Ge substituting for W in free-standing monolayer 2H-WS2 by HSE06 (remark: a lower bound, as the guest's own compounds aren't counted; not checked against measurements) -> formation energy when neutral (W-rich, with Ge from diamond-structure Ge) 5.71 eV, formation energy when neutral (S-rich, with Ge from diamond-structure Ge) 2.97 eV
Cl on Sb's site in free-standing monolayer antimonene (buckled honeycomb) by r2SCAN+rVV10 (remark: depends on the cell's size; the same atoms are lower as another defect; not checked against measurements) -> formation energy when neutral (from Cl2 gas and solid Sb) -0.27 eV, formation energy when neutral (with Sb from the monolayer itself and the rest from the elements) -0.08 eV
Sb on Sn's site in free-standing monolayer 1T-SnS2 by r2SCAN+rVV10 (remark: not checked against measurements) -> formation energy when neutral (from solid Sb and α-Sn) 1.28 eV
substitutional Cl on the Se site of freestanding single-layer Janus MoSSe (2H phase) by HSE06 (remark: not checked against measurements) -> formation energy when neutral (from Cl2 gas and solid Se) 1.03 eV
an adatom of F on free-standing monolayer 2H-MoSe2 by r2SCAN+rVV10 (remark: not checked against measurements) -> formation energy when neutral (from F2 gas) -0.72 eV
Pb on S's site in free-standing monolayer 2H-MoS2 by rev-vdW-DF2 (remark: not checked against measurements) -> formation energy when neutral (from fcc Pb and α-S) 2.72 eV
F substituting for Te in free-standing monolayer 2H-WTe2 by r2SCAN+rVV10 (remark: not checked against measurements) -> formation energy when neutral (from F2 gas and solid Te) -1.04 eV
Ga substituting for Te in free-standing monolayer 2H-MoTe2 by r2SCAN+rVV10 (remark: a lower bound, as the guest's own compounds aren't counted; not checked against measurements) -> formation energy when neutral (Mo-rich, with Ga from solid Ga) 1.76 eV, formation energy when neutral (Te-rich, with Ga from solid Ga) 2.10 eV
S substituting for Se in free-standing monolayer 2H-WSe2 by r2SCAN+rVV10 (remark: not checked against measurements) -> formation energy when neutral (from α-S and solid Se) -0.46 eV
O2 on P's site in free-standing monolayer phosphorene by HSE06 (remark: not checked against measurements) -> formation energy when neutral (from O2 gas and black P) -3.26 eV, formation energy when neutral (with P from the monolayer itself and the rest from the elements) -3.25 eV
Sb_ads on free-standing monolayer penta-PdSe2 by HSE06 (remark: a hybrid suits the metal reservoir poorly; not checked against measurements) -> formation energy when neutral (from solid Sb) 1.07 eV
interstitial atom of W sitting inside the free-standing Janus 2H-WSSe monolayer by r2SCAN+rVV10 (remark: the same atoms are lower as another defect; not checked against measurements) -> formation energy when neutral (from bcc W) 5.95 eV
S on O's site in free-standing monolayer SnO by HSE06 (remark: a lower bound, as the guest's own compounds aren't counted; not checked against measurements) -> formation energy when neutral (Sn-rich, with S from α-S) -0.09 eV, formation energy when neutral (O-rich, with S from α-S) 2.27 eV
Ga-substitutional Cu in freestanding ML GaS by HSE06 (remark: not checked against measurements) -> formation energy when neutral (from fcc Cu and solid Ga) 1.84 eV
Pd on N's site in free-standing monolayer h-BN by HSE06 (remark: a hybrid suits the metal reservoir poorly; a lower bound, as the guest's own compounds aren't counted; not checked against measurements) -> formation energy when neutral (B-rich, with Pd from fcc Pd) 4.17 eV, formation energy when neutral (N-rich, with Pd from fcc Pd) 6.84 eV
Os on Pt's site in free-standing monolayer 1T-PtSe2 by HSE06 (remark: a hybrid suits the metal reservoir poorly; not checked against measurements) -> formation energy when neutral (from hcp Os and fcc Pt) 1.88 eV
substitutional Sb on the Sn site in freestanding 1T-SnSe2 monolayer by rev-vdW-DF2 (remark: a lower bound, as the guest's own compounds aren't counted; not checked against measurements) -> formation energy when neutral (Sn-rich, with Sb from solid Sb) 0.71 eV, formation energy when neutral (Se-rich, with Sb from solid Sb) -0.10 eV
O2 on S's site in free-standing monolayer 1T-PtS2 by r2SCAN+rVV10 (remark: a lower bound, as the guest's own compounds aren't counted; not checked against measurements) -> formation energy when neutral (Pt-rich, with O from O2 gas) -1.46 eV, formation energy when neutral (S-rich, with O from O2 gas) -0.91 eV
P on Se's site in free-standing monolayer SnSe (puckered) by rev-vdW-DF2 (remark: depends on the cell's size; a lower bound, as the guest's own compounds aren't counted; not checked against measurements) -> formation energy when neutral (Sn-rich, with P from black P) 0.80 eV, formation energy when neutral (Se-rich, with P from black P) 1.49 eV
an adatom of O on free-standing monolayer 1T-ZrSe2 by HSE06 (remark: the same atoms are lower as another defect; a lower state was found; not checked against measurements) -> formation energy when neutral (from O2 gas) 1.29 eV
Ti-substitutional S in freestanding ML TiS3 by r2SCAN+rVV10 (remark: not checked against measurements) -> formation energy when neutral (from α-S and hcp Ti) 6.49 eV, formation energy when neutral (Ti-rich) 7.98 eV, formation energy when neutral (S-rich) 2.02 eV
Se-substitutional S in freestanding ML InSe by rev-vdW-DF2 (remark: a lower bound, as the guest's own compounds aren't counted; not checked against measurements) -> formation energy when neutral (In-rich, with S from α-S) -0.99 eV, formation energy when neutral (Se-rich, with S from α-S) -0.10 eV
K adatom on freestanding monolayer 1T-ZrS2 by rev-vdW-DF2 (remark: depends on the cell's size; not checked against measurements) -> formation energy when neutral (from bcc K) -2.10 eV
interstitial atom of N sitting inside the free-standing WSi2N4 monolayer by rev-vdW-DF2 (remark: the same atoms are lower as another defect; not checked against measurements) -> formation energy when neutral (from N2 gas) 5.77 eV